We ran transition-state theory on optB88-vdW//r2SCAN+rVV10 on (cyclopentadienyl)tris(dimethylamido)hafnium adsorbed on a full inhibitor layer of octylphosphonic acid (bound by OctPO3H2 → PC8H18O3* + ½ H2; 5.4 per nm²) on clean W(110) (1.48 nm² cell) (remark: not checked against measurements; with estimated vibrations) and found that its log10[k_des,mol (s⁻¹)] at 150 °C is 9.6, its log10[k_des,mol (s⁻¹)] at 250 °C is 11.5 and its log10[k_des,mol (s⁻¹)] at 350 °C is 12.7.